Calculated properties

Calculations on Ti2Sn3O10 [No. 35] with HSE06 with spin-orbit coupling where it matters, over all directions yield an electron effective mass m* of 1.66 m_0.
With r²SCAN+rVV10, without spin-orbit coupling, over all directions, we obtain for NaInGeSe4 [No. 14] an electron effective mass m* of 0.29 m_0.
Calculations on Ra2Sc2O5 [No. 55] with r²SCAN, without spin-orbit coupling, over all directions yield an electron effective mass m* of 1.23 m_0.
Calculations on orthorhombic CaTiO3 with HSE06 with spin-orbit coupling where it matters, over all directions yield an electron effective mass m* of 0.91 m_0.
Calculations on Ca2MgSi2O7 [No. 113] with r²SCAN+rVV10 yield an electron effective mass m* of 0.51 m_0.
With HSE06 with spin-orbit coupling where it matters, over all directions, we obtain for La2SiO5 [P21/c] an electron effective mass m* of 0.85 m_0.
With r²SCAN+rVV10, we obtain for CsCuPdS5 [No. 11] an electron effective mass m* of 2.07 m_0.
Calculations on TaNb2O6 [No. 136] with HSE06 with spin-orbit coupling where it matters, over all directions (remark: without spin-orbit coupling) yield an electron effective mass m* of 0.90 m_0.
Calculations on K2PbBe2F8 [No. 166] with r²SCAN+rVV10 yield an electron effective mass m* of 1.39 m_0.
Calculations on In2TeS2 [No. 36] with r²SCAN+rVV10, without spin-orbit coupling, over all directions yield an electron effective mass m* of 0.22 m_0.
Calculations on γ-Mg2GeO4 with HSE06 with spin-orbit coupling where it matters, over all directions yield an electron effective mass m* of 0.36 m_0.
With HSE06 with spin-orbit coupling where it matters, over all directions, we obtain for Zn2SiO4 phase III an electron effective mass m* of 0.40 m_0.
With HSE06 with spin-orbit coupling where it matters, over all directions, we obtain for Bi3GaO6 [No. 36] an electron effective mass m* of 1.07 m_0.
Calculations on Cd3Zn8SnTe12 [P1] with r²SCAN, over all directions yield an electron effective mass m* of 0.15 m_0.
Calculations on NaGe2N3 [Cmc21] with r²SCAN yield an electron effective mass m* of 0.29 m_0.
Calculations on Bi2Ga4S9 [P21/m] with r²SCAN, over all directions yield an electron effective mass m* of 0.60 m_0.